Simulation summary

With optPBE-vdW, we obtain for Al2CIrNi4Ru (P4/mmm, no. 123) (uniaxial strain ∥ [110]: +2.4%) an average DOS within approximately ±0.4 eV of the Fermi level of 0.622 states/eV per atom. Calculations on ordered In0.5Ga0.5Se (R-3m, no. 166) with r²SCAN-L yield an average DOS within approximately ±0.4 eV of the Fermi level of 0.212 states/eV per atom. Calculations on CGe9Si2 (P3m1, no. 156) with LAK yield an average DOS within approximately ±0.4 eV of the Fermi level of 0.060 states/eV per atom. Calculations on TaPt6Pb (Amm2) (+1% biaxial strain in the (100) plane) with HSE12 yield an average DOS within approximately ±0.4 eV of the Fermi level of 0.324 states/eV per atom. Calculations on Sn4GaS8 (tin gallium sulfide) (F-43m, no. 216) with MS0 yield an average DOS within approximately ±0.4 eV of the Fermi level of 0.481 states/eV per atom. Calculations on TaNbSe (Imma) with r²SCAN+D3(BJ)+SOC yield an average DOS within approximately ±0.4 eV of the Fermi level of 0.536 states/eV per atom. Calculations on Cu2TlAlSe4 (copper thallium aluminum selenide) (Aem2, no. 39) with PBEsol yield an average DOS within approximately ±0.4 eV of the Fermi level of 0.181 states/eV per atom and a relative energy E_rel (reference: I-42m ordering) of 27.41 meV atom⁻¹. Calculations on TiVPt2Se8 (titanium vanadium platinum selenide) (P2/m, no. 10) (cell parameters taken from ZrVPt2Se8) with GAM yield an average DOS within approximately ±0.4 eV of the Fermi level of 0.525 states/eV per atom, a spin polarization near the Fermi level of 37.00 % and a highest spin magnetic moment among all atomic sites of 1.696 μ_B. With HISS, we obtain for Mo2WPt6Cu3 (Cmmm) (-2% biaxial strain in the (001) plane) an average DOS within approximately ±0.4 eV of the Fermi level of 0.394 states/eV per atom. Calculations on AgPtB (silver platinum boride) (P-3m1, no. 164) with LDA (remark: doubtful: the cells may differ in a second way, such as a distortion that only some of them made, so their differences needn't come from the stated change) yield an average DOS within approximately ±0.4 eV of the Fermi level of 0.387 states/eV per atom. With BEEF-vdW, we obtain for ordered LaP0.5As0.5 (R-3m, no. 166) an average DOS within approximately ±0.4 eV of the Fermi level of 0.185 states/eV per atom. With AM05, we obtain for MnGaGe (manganese gallium germanide) (P4/nmm, no. 129) (spin polarization neglected) an average DOS within approximately ±0.4 eV of the Fermi level of 0.997 states/eV per atom. With MS0, we obtain for 4Hb-tantalum diselenide (uniaxial strain ∥ [11-20]: -0.8%) an average DOS within approximately ±0.4 eV of the Fermi level of 0.529 states/eV per atom. Calculations on Li5MnPt6 intermetallic (Immm, no. 71) (spin polarization neglected) with AM05 yield an average DOS within approximately ±0.4 eV of the Fermi level of 0.747 states/eV per atom. Calculations on Mo2S3Ta2Te5 (P3m1, no. 156) with vdW-DF2 yield an average DOS within approximately ±0.4 eV of the Fermi level of 0.489 states/eV per atom, a spin polarization near the Fermi level of -1.90 % and a highest spin magnetic moment among all atomic sites of 0.289 μ_B. With r2SCAN, we obtain for Ta2MnCuPt12 intermetallic (I4/mmm, no. 139) (+0.5% biaxial strain parallel to (001)) an average DOS within approximately ±0.4 eV of the Fermi level of 0.574 states/eV per atom, a spin polarization near the Fermi level of 4.95 % and a highest spin magnetic moment among all atomic sites of 4.157 μ_B. With PBEsol+SOC, we obtain for RuTiTaO6 (ruthenium titanium tantalum oxide) (P42nm, no. 102) an average DOS within approximately ±0.4 eV of the Fermi level of 0.355 states/eV per atom, a highest spin magnetic moment among all atomic sites of 0.743 μ_B and a largest absolute orbital contribution to an atom's magnetic moment of 0.044 μ_B. Calculations on Ru4PtNi intermetallic (Pm, no. 6) with HSE06 yield an average DOS within approximately ±0.4 eV of the Fermi level of 0.801 states/eV per atom. With r²SCAN+rVV10, we obtain for SSn4Te9Zr (Cm, no. 8) an average DOS within approximately ±0.4 eV of the Fermi level of 0.420 states/eV per atom. Calculations on L10 AuPd (P4/mmm, no. 123) with r2SCAN (remark: doubtful) yield an average DOS within approximately ±0.4 eV of the Fermi level of 0.831 states/eV per atom. Calculations on C8MoNb4Si3 (P3m1, no. 156) (+0.8% biaxial strain parallel to (0001)) with PBEsol (remark: doubtful: the average over energy may be far from the value at the Fermi level itself, and can even change the other way) yield an average DOS within approximately ±0.4 eV of the Fermi level of 0.459 states/eV per atom. With TM, we obtain for Fe5PtNi6 intermetallic (Immm, no. 71) an average DOS within approximately ±0.4 eV of the Fermi level of 0.685 states/eV per atom, a spin polarization near the Fermi level of -43.84 % and a highest spin magnetic moment among all atomic sites of 2.801 μ_B. With HSE06, we obtain for NbTi2SnS8 (P3m1) an average DOS within approximately ±0.4 eV of the Fermi level of 0.213 states/eV per atom. With LDA, we obtain for U2Fe3Sn intermetallic (P63/mmc, no. 194) (remark: doubtful) an average DOS within approximately ±0.4 eV of the Fermi level of 1.922 states/eV per atom, a spin polarization near the Fermi level of -17.55 % and a highest spin magnetic moment among all atomic sites of 0.970 μ_B. Calculations on Co4GePtSi4V2 (I4mm, no. 107) with SOGGA yield an average DOS within approximately ±0.4 eV of the Fermi level of 0.698 states/eV per atom, a spin polarization near the Fermi level of 8.10 % and a highest spin magnetic moment among all atomic sites of 0.445 μ_B. With SCAN+rVV10, we obtain for Hf3CdC2 (hafnium cadmium carbide) (P63/mmc, no. 194) an average DOS within approximately ±0.4 eV of the Fermi level of 0.343 states/eV per atom. Calculations on C14H10N4Se4 (P-1, no. 2) with r2SCAN yield an average DOS within approximately ±0.4 eV of the Fermi level of 0.125 states/eV per atom. With TPSS, we obtain for ordered InP0.5As0.5 (P-3m1, no. 164) an average DOS within approximately ±0.4 eV of the Fermi level of 0.372 states/eV per atom. With HSE06, we obtain for Hf2CoIn intermetallic (P4/mmm, no. 123) (FM) an average DOS within approximately ±0.4 eV of the Fermi level of 0.514 states/eV per atom, a spin polarization near the Fermi level of 7.33 % and a highest spin magnetic moment among all atomic sites of 1.649 μ_B. Calculations on ordered Ta0.5Nb0.5B2 (P6/mmm, no. 191) with HSE06 (remark: doubtful) yield an average DOS within approximately ±0.4 eV of the Fermi level of 0.271 states/eV per atom. Calculations on Hf4TiNbN6 (hafnium titanium niobium nitride) (P3m1, no. 156) with PBEsol yield an average DOS within approximately ±0.4 eV of the Fermi level of 0.332 states/eV per atom. Calculations on GeSc4Se3 (Fmmm, no. 69) with PBEsol yield an average DOS within approximately ±0.4 eV of the Fermi level of 0.406 states/eV per atom.